Simulation summary

VCo$_2$Si (#225) by DFT-r2SCAN => density of states at the Fermi level 0.67 per eV per atom
Nb$_{15}$Ta (#65) by DFT-r2SCAN => density of states at the Fermi level 1.37 per eV per atom